Calculated properties

hexagonal La2O3 (P-3m1), Al on La's site next to Ge on La's site, charge 0, spin 1/2, about C1 symmetry, nucleus: O with 1 Ge at 1.80 Å and 3 La at 2.55 to 2.71 Å, 1.8 Å from the atom with the most spin, mean of 2 alike
functional: DD-PBE0 on HSE06 geometries
remark: this charge is never the stable one
isotropic ¹⁷O hyperfine coupling a: -41.4 MHz
axial ¹⁷O hyperfine coupling b (A∥ = a + 2b): -17.3 MHz
quadrupole coupling eQVzz/h of ¹⁷O: -5.25 MHz
net spin on the atom (in its Voronoi cell): 0.101 electrons

amorphous mixed oxide of indium, gallium and zinc in the atomic proportions 2:1:3, Zn atom (bonded to 4 O; 3.11 Å from the defect) at interstitial H (charge +1; as a hydroxyl; nearest metals In at 2.5 Å, In at 2.7 Å, In at 2.8 Å, Zn at 2.9 Å and Zn at 3.1 Å)
functional: r²SCAN
remark: such values missed their lab check; a learned potential made the glass
quadrupole coupling C_Q of ⁶⁷Zn: 17.2 MHz
field-gradient asymmetry η: 0.87

regular Si-O bond near the interface of an amorphous SiO2 film on β-Ga2O3(-201), 1.7 Å into the amorphous SiO2 from interface 1, total charge 0, reaction: Si-O + H2 → Si-H + H-O
functional: HISS
remark: one path at one site in one model; the bonds that change differ from those named; an end point may not be fully relaxed; more than one step, with one saddle converged; not checked against measurements
reverse barrier: 1.67 eV

zinc-blende GaSb (F-43m), Co on Ga's site, charge -1, 3 unpaired electrons, no free-carrier scattering, 1e20 defects/cm³
functional: PBEsol (partly with r²SCAN force constants) + T-matrix and Boltzmann transport
remark: the same calculation in r2SCAN missed its lab check on dopants that give free carriers; leaves out scattering by the defect's spin or reorientation; the host's gap nearly or wholly closes in this functional
mean phonon-defect scattering rate from the mass change alone (0.5 THz): 0.00056 ns⁻¹
mean phonon-defect scattering rate from the mass change alone (1 THz): 0.015 ns⁻¹
mean phonon-defect scattering rate from the mass change alone (1.5 THz): 0.32 ns⁻¹
mean phonon-defect scattering rate from the mass change alone (2 THz): 0.47 ns⁻¹
mean phonon-defect scattering rate from the mass change alone (3 THz): 0.071 ns⁻¹

Sn-O scission by HF(aq) in Sn(OH)3-OSn(OH)2CH3 (Sn-oxo resist cluster model), 1 M etchant, 3 more waters treated explicitly, bond from the metal to the incoming group forms first
functional: ωB97M-V/SMD//B3LYP-D4
remark: this method missed its lab check; includes the metal's uptake of water; the metal may hold too few waters; forms with a further bridge, which can be much lower, were left out
Gibbs energy of the reactant complex relative to the separated reactants (25 °C): -52.0 kJ/mol
Gibbs energy of the first transition state relative to the separated reactants (Sn-F forms and H transfer, 25 °C): -19.6 kJ/mol
Gibbs energy of the intermediate relative to the separated reactants (with the bond whole and a new group other than water on the metal, 25 °C): -76.4 kJ/mol
Gibbs energy of the second transition state relative to the separated reactants (Sn-O breaks, 25 °C): -38.3 kJ/mol
Gibbs energy of the product complex relative to the separated reactants (25 °C): -65.0 kJ/mol

amorphous oxide of In and Zn in the atomic ratio 1:5, Zn atom (neighbours O at 1.87, 1.94, 1.95 and 2.41 Å; nearest metal Zn at 2.58 Å; 2.34 Å from the defect) at an O vacancy (charge +2; the missing O was bonded to 1 In and 3 Zn; nearest metals Zn at 2.2 Å, In at 2.3 Å, Zn at 2.3 Å, Zn at 2.5 Å and Zn at 3.3 Å)
functional: r²SCAN
remark: not checked against measurements; a learned potential made the glass; without the cell's charged background, about 0.2 eV higher per unit of positive charge; with the core hole its sign may differ
initial-state Zn 1s binding-energy shift (relative to its element's mean in the defect-free film): 0.66 eV
initial-state Zn 1s binding-energy shift (relative to the same atom without the defect): 1.03 eV

aqueous Si–Ge hydrolysis (cluster: SiH2(OH)-GeH3, model for: SiGe, reagent: H2O, assisting species: H3PO4), 3 additional explicit H₂O, etchant at 1 mol L⁻¹, alternative pathway (associative) rather than the lowest found
functional: ωB97M-V/SMD//B3LYP-D4
remark: this method missed its lab check; ωB97M-V's barriers for Ge and SiGe are far above those from measured etch rates
Gibbs energy barrier at 25 °C (largest rise from the reactants or any minimum reached first): 100.9 kJ/mol

neutral aqueous hydrolysis of SiF3–NHSi(CH3)3 (a cluster mimicking SiCN) at the Si–N bond, 3 additional explicit water molecules, pure water, associative mechanism
functional: r²SCAN-D4/SMD//B3LYP-D4
remark: this method missed its lab check
Gibbs energy of the reactant complex relative to the separated reactants (25 °C): 19.7 kJ/mol
Gibbs energy of the first transition state relative to the separated reactants (Si-O forms, 25 °C): 25.2 kJ/mol
Gibbs energy of the first intermediate relative to the separated reactants (adduct, 25 °C): 12.1 kJ/mol
Gibbs energy of the second intermediate relative to the separated reactants (adduct, 25 °C): 14.6 kJ/mol
Gibbs energy of the third intermediate relative to the separated reactants (adduct, 25 °C): -26.2 kJ/mol
Gibbs energy of the product complex relative to the separated reactants (25 °C): -65.4 kJ/mol

O interstitial near the interface between Al2O3 and As-terminated In0.5Ga0.5As(001), 8.6 Å into the In0.5Ga0.5As from interface 1, the upper As-terminated (001) face of In0.5Ga0.5As against Al2O3, bonded to 1 As + 1 Ga at charge 0, bonded to 2 Ga + 2 In at charge -2, Fermi level at the VBM of In0.5Ga0.5As, against O2 molecules
functional: HSE06
remark: one site in one model; its depth differs with its charge; not checked against measurements
formation energy (charge -2): 1.10 eV

wurtzite GaN (P63mc), Mn on Ga's site next to P on N's site, in its lowest form at each charge
functional: HSE06
remark: not checked against measurements
transition level above valence band (+2/+1): 0.49 eV
pressure coefficient of the transition level's height above the valence band (+2/+1): 0 meV/GPa
pressure coefficient of the transition level's depth below the conduction band (+2/+1): 38 meV/GPa

N2H4(ads) → NH2NH(ads) + H(ads) on Mo(321) at a PhEt precoverage of 1.2 nm⁻², 1.67 nm² cell, PhEt: ethylbenzene
functional: rev-vdW-DF2
remark: this method missed its lab check on clean surfaces' barriers; any barrier to entering the layer is left out
energy of the transition state relative to the gas-phase reactant: -1.19 eV

excess Ni atom dissolved in methylated organosilicate (SiCOH), one –CH3 per Si, in the +2 charge state, mean over the most stable site of each cell
functional: r²SCAN
remark: this method missed its lab check; the glass is a bond-switching model
distance from Ni to its nearest atom: 1.99 Å

bare m-HfO2(-111), band of the umbrella of CH3 bonded to N (mixed with the antisymmetric deformation of CH3 bonded to Si; 4 modes per cell) at the reacting site after the step SiMe2(NMe2)2 → SiMe2(NMe2)* + NMe2*, 1.3 nm² per periodic cell
functional: PBEsol
remark: not checked against measurements; the product may have lower forms
infrared intensity (per cell, field normal to the surface): 2.0 km/mol

substitutional Cl at the O site in a-InGaZnO with In:Ga:Zn = 2:3:1, E_F = E_C, relative to ½Cl2 and ½O2, O site with neighbors Ga (1.88 Å), Ga (2.02 Å), Zn (2.12 Å) and In (2.22 Å) in the pristine host
functional: r²SCAN
remark: a learned potential made the glass; not checked against measurements; one site in one model; includes a lasting rearrangement of the glass
formation energy (charge +1): 2.08 eV

amorphous oxide of Ga and Zn in the atomic ratio 1:1, Zn atom (neighbours O at 1.96, 1.99 and 2.10 Å; H at 1.57 Å; nearest metal Zn at 2.59 Å; 1.57 Å from the defect) at interstitial H (charge -1; as H on metal; nearest metals Zn at 1.6 Å, Zn at 2.0 Å, Zn at 3.2 Å, Ga at 3.2 Å and Zn at 3.5 Å)
functional: LAK ΔSCF on r²SCAN geometries
remark: not checked against measurements; a learned potential made the glass; usually not the lowest form at this charge; without the cell's charged background, about 0.2 eV higher per unit of positive charge
core-level Zn 2p binding-energy shift (relative to its element's mean in the defect-free film): -0.13 eV

the 180° domain wall on (11-20) in R3c LiTaO3, the Y wall, at +3% biaxial strain across the polar axis
functional: r²SCAN+rVV10
mean bond length of Li (inside a domain): 2.210 Å
mean bond length of Ta (inside a domain): 1.997 Å
mean bond length of Li (at the wall): 2.230 Å
mean bond length of Ta (at the wall): 1.992 Å
mean bond length of Li (at the moving wall's transition state): 2.208 Å
mean bond length of Ta (at the moving wall's transition state): 1.992 Å